* amorphous indium zinc oxide with an atomic In:Zn ratio of 5:1, In atom (with a share of the trapped electrons; neighbours O at 2.10, 2.17 and 2.24 Å; nearest metal In at 2.78 Å; 3.39 Å from the defect) at an O vacancy holding one H (charge -1; as H on metal; the missing O was bonded to 3 In; nearest metals In at 1.9 Å, In at 2.0 Å, In at 3.4 Å, In at 3.5 Å and Zn at 3.5 Å): LAK ΔSCF on r2SCAN geometries (remark: not checked against measurements; a learned potential made the glass; it may ionize in a larger cell; metals trap two of the electrons, and in HSE06 such forms are almost never as stable as charge +1; without the cell's charged background, about 0.2 eV higher per unit of positive charge) core-level In 3d binding-energy shift (relative to its element's mean in the defect-free film) -0.28 eV
* C on O's site with added H near the interface of amorphous Al2O3 on amorphous InGaZn4O7, 1.9 Å into the amorphous InGaZn4O7 from interface 1: hybrid DFT (HSE06) (remark: one site in one model; a metastable level; the glass itself may hold the carrier; the passivant doesn't stay bonded at the defect; includes a wider rearrangement of the stack; this method missed its lab check) transition level above valence band of amorphous InGaZn4O7 (+1/0) 1.72 eV
* zincblende InP (F-43m, no. 216), H interstitial (H<sub>i</sub>), charge 0, spin 1/2, about C3v symmetry, nucleus: In with 4 P at 2.55 to 2.56 Å, 4.23 Å from the atom with the most spin, mean of 3 alike: hybrid DFT (HSE06) (remark: this charge is never the stable one; the isotropic part lacks core polarization) isotropic ¹¹⁵In hyperfine coupling a 151 MHz, axial ¹¹⁵In hyperfine coupling b (A∥ = a + 2b) 6.68 MHz
* clean Si(111)-2×2 adatom model, reaction Si3H8(g) → SiH(SiH3)2* + H* (dissociative adsorption; SiH(SiH3)2 goes to the Si adatom and H to the Si rest atom) at an adatom and the nearest rest atom (bare Si and bare Si), simulation box cross-sectional area: 1.54 nm2: RPBE//r2SCAN+rVV10 (remark: r2SCAN+rVV10 missed its lab check on barriers) activation barrier (from the adsorbed state) 0.67 eV, transition-state energy (relative to the separated reactants) 0.90 eV, reverse barrier 2.31 eV, overall barrier (largest rise from any state to a later one) 0.90 eV
* zinc-blende ZnS(110), with one H2S for each top Zn, a third of them split into SH and H, band of the bend of SH bonded to Zn (one mode per cell) at the reacting site before the step S-H* + HfCl4 → S-HfCl3* + HCl, 1.2 nm² cell: DFT-PBEsol (remark: not checked against measurements; rough, from few k-points) infrared intensity (per cell, summed over both in-plane directions) 17 km/mol
* Nb_4 cluster on the clean m-HfO<sub>2</sub>(-111) surface, lowest-lying isomer found, unreacted with the support: HSE06+D3(BJ)//r2SCAN+rVV10 (remark: the same calculation in r2SCAN+rVV10 missed its lab check) binding energy per atom against free atoms (positive if bound) 4.72 eV, energy to split into adsorbed clusters of 2 and 2 atoms 2.97 eV
* β-Si<sub>3</sub>N<sub>4</sub>(10-10), initially bare, with 2 N replaced by 3 O at 3.0 per nm², recoil ejection of Si from the surface, kick along the outward normal to Si, 1 Si-N and 3 Si-O bonds to the surface, 1.04 Å below the highest atom, 1.32 nm² cell at 0 K, one trajectory at 22.08 eV recoil: r2SCAN molecular dynamics magnetic moment within the Si's atomic spheres (at 42.68 fs) 0.30 μB, magnetic moment within the Si's atomic spheres (at 54.22 fs) 0.36 μB, magnetic moment within the Si's atomic spheres (at 67.65 fs) 0.44 μB, magnetic moment within the Si's atomic spheres (at 82.33 fs) 0.50 μB
* amorphous gallium zinc oxide with an atomic Ga:Zn ratio of 1:2, O atom (bonded to 1 Ga and 2 Zn; 3.48 Å from the defect) at an O vacancy (charge 0; the missing O was bonded to 1 Ga and 2 Zn; nearest metals Ga at 1.5 Å, Zn at 1.5 Å, Zn at 1.9 Å, Ga at 3.0 Å and Zn at 3.3 Å): DFT (r2SCAN) (remark: not checked against measurements; a learned potential made the glass; with the core hole its sign may differ) initial-state O 1s binding-energy shift (relative to its element's mean in the defect-free film) -0.26 eV, initial-state O 1s binding-energy shift (relative to the same atom without the defect) -0.08 eV
* BaZrO<sub>3</sub> (perovskite, 8 f.u.) with 1 Bi-for-Ba and 1 Li-for-Ba substitutions, minimum-energy configuration among those sampled, fully optimized, P4mm symmetry, a ≤ b ≤ c in pseudocubic notation: r2SCAN+rVV10 (remark: not checked against measurements; includes local shifts around the defects) mean polar displacement of Zr along a 0.000 Å, mean polar displacement of Zr along b 0.000 Å, mean polar displacement of Zr along c 0.101 Å
* NSc (Fm-3m, no. 225), cleavage along the (110) plane, cleaved with a step, in-plane cell dimensions 4.50 × 6.36 Å: DFT (r2SCAN) (remark: not checked against measurements) relaxed work of separation (both faces together, for the lowest structure found in r2SCAN) 4.22 J/m²
* bulk AlP (F-43m) in which 3.12% of the aluminum sites are occupied by germanium (impurity density 7.6×10²⁰ cm⁻³), neutral dopants in a periodic supercell, undoped r2SCAN lattice parameters, without SOC: HSE06 on r2SCAN geometries (remark: not checked against measurements; its carriers are neither clearly free nor bound) magnetic moment per dopant 0.99 μB, magnetic moment on Ge 0.13 μB, magnetic moment on Ge's neighbors 0.18 μB
* MgSe<sub>4</sub>Zn<sub>3</sub> (P-43m, no. 215), Cr at the Zn position (Cr<sub>Zn</sub>), ordered alloy, elemental reference states for all atomic chemical potentials: r2SCAN with HSE06 band edges (remark: not checked against measurements) formation energy with Fermi level in mid gap 1.05 eV, most stable charge with Fermi level in mid gap 0.00 e
* clean Au(100) surface after uptake of 8.9 I atoms/nm², periodic surface cell, 1.34 nm² in area: r2SCAN+rVV10 (remark: a rebuilt layer, which a real surface needn't reach) mean Bader charge (added I bonded to 2 Au) -0.08 e, mean I-Au bond length (added I bonded to 2 Au) 2.743 Å
* wurtzite GaN (P6<sub>3</sub>mc, no. 186), W at the Ga position (W<sub>Ga</sub>), charge +2, spin 1/2, about Cs symmetry, nucleus: Ga with 4 N at 1.92 to 2.03 Å, 3.27 Å from the atom with the most spin, mean of 2 alike: PBEsol on HSE06 geometries quadrupole coupling eQVzz/h of ⁶⁹Ga 28.1 MHz, net spin on the atom (in its Voronoi cell) 0.008 electrons
* amorphous Ga-Zn oxide (Ga:Zn = 2:1), O atom (neighbours Ga at 1.80 Å (which has 4 O), Zn at 1.88 Å (4 O), Ga at 2.02 Å (5 O)), defect-free, quenched sample 1, 1 eV broadening, energy scale calibrated to ZnO's measured peak: r2SCAN with half a core hole (remark: not checked against measurements; a learned potential made the glass) peak cross-section of the O K-edge absorption (1st of 3 peaks) 1.16 Mb, peak cross-section of the O K-edge absorption (2nd of 3 peaks) 0.79 Mb, peak cross-section of the O K-edge absorption (3rd of 3 peaks) 0.63 Mb
* amorphous In-Ga-Zn-O (In:Ga:Zn = 1:1:2), 16 O atoms (those within 4 Å of the defect) at an O vacancy holding two H (charge 0; as two H on metals; the missing O was bonded to 1 Ga and 2 Zn; nearest metals Ga at 1.9 Å, Zn at 1.9 Å, Zn at 2.1 Å, Zn at 3.1 Å and Ga at 3.3 Å): DFT (r2SCAN) (remark: not checked against measurements; a learned potential made the glass) mean initial-state O 1s binding-energy shift (relative to the same atoms without the defect) 0.01 eV